Q: What does rev-vdW-DF2 give for the reaction WCl5* → WCl4* + Cl* on Si-terminated tetragonal WSi2(112) precovered with 3.2 N(CH3)2 per nm² (1.24 nm² cell) (remark: this method missed its lab check on clean surfaces' barriers; only an estimate, as no saddle converged)?
A: The E<sub>a</sub> from the adsorbed reactant is 0.13 eV, the apparent activation energy relative to the gas-phase reactant is -1.83 eV and the change in apparent activation energy relative to the clean surface, both measured from the gas phase is 0.97 eV.

Q: What does r2SCAN+rVV10 with HSE06 band edges + a hydrogenic model with r2SCAN's band mass give for a Zr dopant on a Pb site (ZrPb) in galena (PbS) (Fm-3m, cubic) (in the growth that favours it most, with chemical potentials relative to the elements of -2.82 eV for Zr and 0 eV for Pb) (remark: not checked against measurements)?
A: The E<sub>form</sub> at the VBM (q = +1) is -0.26 eV and the E<sub>form</sub> at the VBM (q = 0) is 0.54 eV.

Q: What does r2SCAN-D4//ωB97X-D3(BJ) give for the reactant-side complex (gas-phase protolysis, Ti(CH<sub>3</sub>O)<sub>3</sub>F + CH<sub>3</sub>OH → Ti(CH<sub>3</sub>O)<sub>4</sub> + HF) (singlet) (remark: not checked against measurements)?
A: The H(298 K) − ΣH(free reactants, 298 K) is -41.5 kJ/mol.

Q: What does HSE06 on r2SCAN geometries give for an O atom (bonded to 1 In and 2 Ga; 3.58 Å from the defect) at an O vacancy with one H 2.1 Å away (charge -1; as H on metal; the missing O was bonded to 2 In and 1 Ga; the metals nearest to the vacant site are Ga at 1.6 Å, In at 2.0 Å, In at 2.2 Å, In at 3.7 Å and Ga at 3.7 Å) in amorphous In-Ga-O with In:Ga = 1:1 (remark: such values missed their lab check; a learned potential made the glass; it may ionize in a larger cell; metals trap two of the electrons, and in HSE06 such forms are almost never as stable as charge +1)?
A: The C_Q(¹⁷O) is 5.48 MHz.

Task: estimate the HISS + transition-state theory with a kT/h prefactor result for a Si dangling bond (backed by three Si) near the interface of HfO2 on Si(001) (0.7 Å into the Si from interface 2, the lower (001) face of Si against HfO2, total charge 0, reaction: Si-H → H in one of that atom's back bonds) (remark: one path at one site in one model; the same calculation in HSE06 missed its lab check).
Answer: base-10 logarithm of the zero-point-corrected forward rate in s⁻¹ at 125 °C -4.7 and base-10 logarithm of the zero-point-corrected forward rate in s⁻¹ at 400 °C 2.7

Task: estimate the HISS result for an As dopant on an O site (AsO) in α-Al<sub>2</sub>O<sub>3</sub> (net spin 0 μB at charge +1 and 1 μB at charge 0) (remark: a lower electronic state was found; such values missed their lab check).
Answer: E<sub>rel</sub> (q = +1, from the q = 0 geometry) 1.82 eV and E<sub>rel</sub> (q = 0, from the q = +1 geometry) 2.75 eV

Task: estimate the r2SCAN result for crystalline InGaZnO<sub>4</sub> (R3m) containing 7.7×10²⁰ cm⁻³ of substitutional La on 6.25% of the In positions (crystal with Ga and Zn in separate layers, periodic array of neutral dopants, at the undoped r2SCAN lattice, no spin-orbit coupling) (remark: not checked against measurements).
Answer: electron–dopant scattering potential (rms matrix element × cell volume) for states 0.60 Å⁻¹ apart and 1.09 eV from the band edge 30 eV Å³

Q: What does HSE06 give for interstitial H in amorphous In-Hf-O with an In/Hf atomic ratio of 5/1 (Fermi level at the conduction band minimum, against ½H2) (remark: a learned potential made the glass; not checked against measurements; some of its traps are shallow in r2SCAN, and may ionise in a larger cell)?
A: The site-to-site variation (standard deviation) of ΔH<sub>f</sub> for the defect with charge -1 is 0.50 eV.

Task: estimate the r2SCAN result for a Ga atom (with a share of the trapped electrons; neighbours O at 1.86, 1.87 and 1.91 Å; nearest metal Ga at 2.40 Å; 2.39 Å from the defect) at interstitial H (charge -1; as a hydroxyl; nearest metals Ga at 2.3 Å, Ga at 2.4 Å, Ga at 2.4 Å, Zn at 2.7 Å and Ga at 3.1 Å) in amorphous Ga-Zn-O with Ga:Zn = 5:1 (remark: such values missed their lab check; a learned potential made the glass; metals trap two of the electrons; includes a lasting rearrangement of the glass).
Answer: quadrupole interaction constant C_Q of the ⁷¹Ga nucleus -23.7 MHz and quadrupole asymmetry parameter η 0.45

Task: estimate the optB88-vdW//rev-vdW-DF2 result for the reaction 2 [AlH(CH3)2]2(g) + 1/3 [CuI]3(g) → CuAl(s) + 2 Al(CH3)3(g) + Al(CH3)2I(g) + 2 H2(g) (remark: this method missed its lab check, putting depositions too far uphill).
Answer: reaction energy (electronic) 0.13 eV, free energy change of the reaction at 200 °C, 1 bar of each gas -1.79 eV, free energy change of the reaction at 300 °C, 1 bar of each gas -2.15 eV and free energy change of the reaction at 400 °C, 1 bar of each gas -2.52 eV

Task: estimate the r2SCAN result for a Zn atom (bonded to 5 O; 3.95 Å from the defect) at interstitial H (charge +1; as a hydroxyl; nearest metals Zn at 2.2 Å, Ga at 2.5 Å, Zn at 2.5 Å, Zn at 2.9 Å and Ga at 3.0 Å) in amorphous Ga-Zn-O with Ga:Zn = 1:2 (remark: such values missed their lab check; a learned potential made the glass).
Answer: ⁶⁷Zn NMR quadrupolar coupling parameter C_Q -18.5 MHz and quadrupole asymmetry parameter η 0.80

Task: estimate the r2SCAN+rVV10 on r2SCAN geometries result for an extra Ge atom in amorphous Si4O5N2 (charge +1, Fermi level at mid-gap, mean over cells' lowest sites) (remark: not checked against measurements; a learned potential made the glass; charge or spin leaves the guest in some cells).
Answer: solution energy relative to bulk Ge 1.78 eV and solution energy relative to an isolated Ge atom -2.28 eV

Q: What does DD-PBE0 on HSE06 geometries give for the vacancy–Zr complex (VO–ZrLa) in hexagonal La<sub>2</sub>O<sub>3</sub> (charge 0, spin 1/2, on the O site with 4 La at a mean 2.39 Å, about Cs symmetry, nucleus: La with 7 O at 2.37 to 2.77 Å, 5.04 Å from the atom with the most spin) (remark: this charge is never the stable one)?
A: The N↑ − N↓ in the atom's Voronoi cell is 0.035 electrons.

Q: What does HISS give for a Si vacancy near the Si<sub>2</sub>N<sub>2</sub>O/Si(001) interface (5.2 Å into the Si from interface 1, at a site bonded to 4 Si) (remark: one site in one model; the same calculation in HSE06 missed its lab check)?
A: The thermodynamic charge-state transition energy (+2/0) from the top of the silicon valence band is 0.00 eV.

Q: What does r2SCAN give for the Zr–Al complex (ZrSi–AlSi) in low quartz (SiO<sub>2</sub>) (charge 0, C1 symmetry, local vibrational mode: the only one, mostly of atoms other than the defect's Al, in a phonon gap)?
A: The fractional contribution to the kinetic energy of the mode from one oxygen atom located 1.75 Å from the defect aluminum is 0.62, the fractional contribution to the mode kinetic energy from a Si atom in the neighbourhood of the defect is 0.20 and the proportion of the vibrational mode's kinetic energy localised on the aluminum of the defect is 0.06.

Q: What does r2SCAN+rVV10 give for Pca2₁ Hf<sub>0.5</sub>Zr<sub>0.5</sub>O<sub>2</sub> with 6.25% Ba on cation sites, compensated by vacancies on 3.12% of O sites ((111) film at 0% biaxial strain, one quasi-random Hf15Zr15Ba2O62 cell, uniform polarization reversal with oxygen crossing the cation planes, through Pbcm) (remark: this method missed its lab check; real films switch at far lower fields)?
A: The intrinsic coercive field from the maximum slope of the switching path, forward is 17.7 MV/cm and the E<sub>c</sub> (intrinsic, max. path slope, backward) is 16.1 MV/cm.